Computed values

## R8 Si (R-3), +0.5% uniaxial strain along [0001]
PET-OMAD-S (machine-learned potential) results
softest optical mode frequency at q = 0 (negative if unstable): 114.7 cm-1

## dolomite-type CaB$_2$SnO$_6$, at 3 GPa
LDA results
calculated energy band gap: 4.41 eV

## cubic AuSn$_3$ (Pm$\bar{3}$m)
GGA-PBE results
remark: doubtful
N(E) within ~0.2 eV of E$_F$: 0.330 states/eV per atom
Fermi-surface average of v$_F$: 10.23 10⁵ m/s

## orthorhombic LiFeSi$_2$ (Cmcm)
GGA-PBEsol results
remark: doubtful: it includes the strain energy of another functional's geometry
enthalpy of formation: -0.19 eV atom⁻¹

## tetragonal Ga$_2$AlSb$_3$ (I$\bar{4}$m2), -2% biaxial strain in the (001) plane
GGA-PBEsol results
softest optical mode frequency at q = 0 (negative if unstable): 47.90 cm-1

## tetragonal ordered Hf$_{0.4}$Zr$_{0.2}$Ti$_{0.4}$N (I4/mmm)
GGA-PBEsol results
volume per atom: 10.7 Å3/atom

## hexagonal Mo$_3$Ru$_3$Ge$_2$Si (P$\bar{6}$)
LDA results
volume per atom: 14.2 Å3/atom

## rhombohedral HfSnO$_4$ (R$\bar{3}$m), at 8 GPa
r2SCAN+rVV10 results
remark: doubtful: it includes the strain energy of another functional's geometry
enthalpy difference with respect to the I41/a structure: 64.70 meV/atom

## BaPbZr2O6 (Amm2)
MACE-MPA-0 (machine-learned potential) results
remark: without LO-TO splitting
top zone-centre optical mode: 701 cm-1

## cubic Gd$_3$YNi$_4$Sb$_4$ (P$\bar{4}$3m), at 12 GPa
r²SCAN results
electron effective mass: 0.77 m_0

## monoclinic ZrSi$_3$O$_8$ (C2/m)
GLLB-SC results
electron effective mass: 1.22 m_0

## cubic ZrPtGe (F$\bar{4}$3m), at 4 GPa
GGA-PBE results
calculated energy band gap: 1.23 eV